Cl6HRe (P-1, #2) | HSE06 | computed direct band gap 1.36 eV
beta-Sn2P2O7 (P-1) | r2SCAN | oxygen 2p occupation number per atom 5.0 | VBM-referenced center of mass of the occupied O 2p partial DOS -4.17 eV
Rb2HfBrCl5 (I4mm) | r²SCAN+rVV10 | valence-band hole effective mass within the ab plane 2.3 m_e | hole effective mass along c 0.99 m_e
SSeSr2 (P4/mmm, #123) | r²SCAN+rVV10 | shear modulus 33.3 GPa | Young's modulus 81.8 GPa | lateral contraction ratio ν 0.23 | density 4.12 g cm⁻³ | bulk modulus 50.2 GPa | elastic anisotropy index Aᵁ 0.63
C14H14MnN10 (P-1, #2) | r²SCAN+rVV10 | valence-band separation Ev1 − Ev2 within the VBM spin channel 0.15 eV
AsSSb2Sc4 (P2/m, #10) | r2SCAN | electric field gradient Vzz at As 0.91 ×10²¹ V/m² | (Vxx − Vyy)/Vzz at the As site 0.86 | magnitude of e²qQ/h at the As site 6.82 MHz | max. NQR freq. (As) 3.81 MHz | electric field gradient Vzz at S -1.13 ×10²¹ V/m² | (Vxx − Vyy)/Vzz at the S site 0.91
TlNpGeO5 (C2/c) | HSE06 | computed direct band gap 2.56 eV
AuPdScSn (F-43m, #216) | r2SCAN | average volume of scandium atoms by Bader partitioning 10.8 Å³ | average volume of palladium atoms by Bader partitioning 20.5 Å³ | average volume of gold atoms by Bader partitioning 23.1 Å³ | average volume of tin atoms by Bader partitioning 19.4 Å³
AsBCoNa3O7 (P21/m, #11) | r²SCAN+U | closest B–O contact distance 1.33 Å | closest As–O contact distance 1.67 Å | closest Co–O contact distance 1.89 Å | closest Na–O contact distance 2.24 Å
ClGdTe (P4/nmm, #129) | r²SCAN+rVV10 | electron effective mass m* 0.47 m_e
C2LaMn2 (I4/mmm, #139) | r2SCAN | product of resistivity and electron mean free path along the least favourable axis 19.0 ×10⁻¹⁶ Ω m² | spin polarisation of the current -5 %
H10O8Se (P-421c, #114) | r²SCAN+rVV10 | electric field gradient Vzz at Se 0.49 ×10²¹ V/m² | (Vxx − Vyy)/Vzz at the Se site 0.00